Computed values

We ran DFT (PBEsol) on a Mo substitutional on Al in wurtzite AlN (P6$_{3}$mc) (net charge: -1, number of unpaired electrons: 4) (remark: rough, as its distortion may be an artifact of one k-point) and found that its d$_{NN}$(Mo–N) is 2.06 angstrom, its distance between Mo and its 2nd closest neighboring N atom is 2.09 angstrom, its separation between molybdenum and its 3rd closest neighbouring nitrogen atom is 2.09 angstrom and its 4th shortest Mo–N interatomic distance is 2.18 angstrom.